compound & system & method & remark & result \\
\hline
Mo_6 on clean Si(100)-p(2×2) with buckled dimers & lowest-energy isomer identified, without surface reaction & PBEsol & the same calculation in r2SCAN+rVV10 missed its lab check; an atom lies within the surface; may include a change of the surface itself; the intact adatom is only metastable; rests on an intact structure that is metastable against reacting with the surface; a cluster reacted with the surface in this method; the heaped form may be barely stable, or a saddle; the flat form isn't level & energy gain per atom on clustering of isolated adatoms (positive if clustering is favourable) 0.36 eV; adatom detachment energy (one atom, final state an isolated adatom) 0.50 eV \\
4-atom Mn cluster on α-cristobalite SiO$_{2}$(101) with 4.9 F per 100 Å² & lowest-energy isomer identified, without surface reaction & PBEsol & the same calculation in r2SCAN+rVV10 missed its lab check; rests on an intact structure that is metastable against reacting with the surface; the flat form isn't level & energy gain per atom on clustering of isolated adatoms (positive if clustering is favourable) 1.44 eV; adatom detachment energy (one atom, final state an isolated adatom) 1.87 eV; mean adsorption energy per atom relative to free atoms (positive = exothermic) 1.49 eV; binding energy relative to separate adsorbed clusters of 2 and 2 atoms (positive if bound) 2.31 eV \\
4-atom rhenium cluster supported on β-Si$_{3}$N$_{4}$(10$\bar{1}$0) bearing 4.5 NH$_{2}$ and 4.5 NH per square nanometre & lowest-energy isomer identified, without surface reaction & r2SCAN+rVV10 & this method missed its lab check; may include a change of the surface itself; rests on an intact structure that is metastable against reacting with the surface & energy gain per atom on clustering of isolated adatoms (positive if clustering is favourable) 3.40 eV; adatom detachment energy (one atom, final state an isolated adatom) 5.44 eV; energy per metal atom referenced to the bulk phase of the metal 3.80 eV; mean adsorption energy per atom relative to free atoms (positive = exothermic) 4.16 eV; binding energy relative to separate adsorbed clusters of 2 and 2 atoms (positive if bound) 5.55 eV \\
6-atom Mg nucleus on a Ta(110) substrate & lowest-energy isomer identified, without surface reaction & r2SCAN+rVV10 & this method missed its lab check; a larger cell may hold a lower, longer shape & energy gain per atom on clustering of isolated adatoms (positive if clustering is favourable) -0.04 eV; adatom detachment energy (one atom, final state an isolated adatom) -0.03 eV; energy per metal atom referenced to the bulk phase of the metal -0.51 eV; mean adsorption energy per atom relative to free atoms (positive = exothermic) 2.32 eV; binding energy relative to separate adsorbed clusters of 4 and 2 atoms (positive if bound) 0.03 eV; binding energy relative to separate adsorbed clusters of 3 and 3 atoms (positive if bound) 0.08 eV \\
6-atom Nb cluster on the bare (001) surface of tetragonal, β-Mo$_{2}$N-type W$_{2}$N & lowest-energy isomer identified, without surface reaction & RPBE & the same calculation in r2SCAN+rVV10 missed its lab check; a larger cell may hold a lower, longer shape; rests on an intact structure that is metastable against reacting with the surface; the surface is metastable, as it has a lower form & energy gain per atom on clustering of isolated adatoms (positive if clustering is favourable) 0.74 eV; adatom detachment energy (one atom, final state an isolated adatom) 0.95 eV; energy per metal atom referenced to the bulk phase of the metal 0.60 eV; mean adsorption energy per atom relative to free atoms (positive = exothermic) 5.78 eV; binding energy relative to separate adsorbed clusters of 4 and 2 atoms (positive if bound) 1.05 eV; binding energy relative to separate adsorbed clusters of 3 and 3 atoms (positive if bound) 1.88 eV \\
supported Fe_6 cluster on bare RuAl(110) & lowest-energy isomer identified, without surface reaction & RPBE & the same calculation in r2SCAN+rVV10 missed its lab check; its magnetic state differs between methods & energy gain per atom on clustering of isolated adatoms (positive if clustering is favourable) 0.24 eV; adatom detachment energy (one atom, final state an isolated adatom) 0.44 eV; energy per metal atom referenced to the bulk phase of the metal 0.46 eV; mean adsorption energy per atom relative to free atoms (positive = exothermic) 3.81 eV; binding energy relative to separate adsorbed clusters of 4 and 2 atoms (positive if bound) 0.73 eV; binding energy relative to separate adsorbed clusters of 3 and 3 atoms (positive if bound) 1.00 eV \\
a 5-atom Ni cluster on bare wurtzite ZnO(10-10) & lowest form found, unreacted with the surface & PBEsol & the same calculation in r2SCAN+rVV10 missed its lab check; the intact adatom is only metastable & energy gain per atom on clustering of isolated adatoms (positive if clustering is favourable) 1.02 eV; adatom detachment energy (one atom, final state an isolated adatom) 1.65 eV \\
supported Fe_4 cluster on bare TaC(100) & lowest-energy isomer identified, without surface reaction & r2SCAN+rVV10 & this method missed its lab check & energy gain per atom on clustering of isolated adatoms (positive if clustering is favourable) 0.72 eV; adatom detachment energy (one atom, final state an isolated adatom) 1.41 eV; energy per metal atom referenced to the bulk phase of the metal 0.98 eV; mean adsorption energy per atom relative to free atoms (positive = exothermic) 3.91 eV; binding energy relative to separate adsorbed clusters of 2 and 2 atoms (positive if bound) 1.44 eV \\
adsorbed Pt 6-mer on clean rutile-type TiO$_{2}$(110) & lowest-energy isomer identified, without surface reaction & PBEsol & the same calculation in r2SCAN+rVV10 missed its lab check; depends on the slab's thickness & energy gain per atom on clustering of isolated adatoms (positive if clustering is favourable) 1.90 eV; adatom detachment energy (one atom, final state an isolated adatom) 2.32 eV; energy per metal atom referenced to the bulk phase of the metal 1.81 eV; binding energy relative to separate adsorbed clusters of 4 and 2 atoms (positive if bound) 3.05 eV; binding energy relative to separate adsorbed clusters of 3 and 3 atoms (positive if bound) 2.70 eV \\
cluster of 2 Co atoms on the 2×1-reconstructed Ge(100) surface with one H adsorbed on each dimer atom & most stable isomer identified, with any surface reaction & r2SCAN+rVV10 & this method missed its lab check; an atom lies within the surface; includes the cost of raising sunken adatoms to the surface; it reacts with the surface, and a lower structure may well be missing & energy gain per atom on clustering of isolated adatoms (positive if clustering is favourable) 0.52 eV \\
5-atom Nb cluster on TiN(111) capped by 1 ML NH occupying the N sites of the following layer & lowest-energy isomer identified, without surface reaction & PBEsol & the same calculation in r2SCAN+rVV10 missed its lab check; a much lower form may have been missed; a larger cell may hold a lower, longer shape; rests on an intact structure that is metastable against reacting with the surface; an idealized termination; the flat form isn't level & energy gain per atom on clustering of isolated adatoms (positive if clustering is favourable) 0.20 eV; adatom detachment energy (one atom, final state an isolated adatom) -0.12 eV; energy per metal atom referenced to the bulk phase of the metal 1.76 eV; binding energy relative to separate adsorbed clusters of 3 and 2 atoms (positive if bound) -0.18 eV \\
6-atom antimony cluster supported on monolayer PtSe$_{2}$ in the 1T phase & lowest-energy isomer identified, without surface reaction & rev-vdW-DF2 & the same calculation in r2SCAN+rVV10 missed its lab check; the intact adatom is only metastable & energy gain per atom on clustering of isolated adatoms (positive if clustering is favourable) 1.73 eV; adatom detachment energy (one atom, final state an isolated adatom) 2.04 eV \\